Within transition-state theory on ωB97M-V//r2SCAN+rVV10, the reaction O-H* + HfCl4 → O-HfCl3* + HCl at a full inhibitor layer of acetic acid (bound by AcOH + OH* → C2H3O2* + H2O; 3.4 per nm²) on amorphous SiO2 with 4.1 OH/nm² (A = 1.45 nm², P = 10 Pa) (remark: not checked against measurements; one patch of a glass that a learned potential made; the slab has a lower form; with estimated vibrations) is found to have a log10 of the net rate per site in s⁻¹ at 150 °C, for this reaction in the absence of competing ones of -1.1, a log10 of the net rate per site in s⁻¹ at 250 °C, for this reaction in the absence of competing ones of 1.4 and a log10 of the net rate per site in s⁻¹ at 350 °C, for this reaction in the absence of competing ones of 1.4.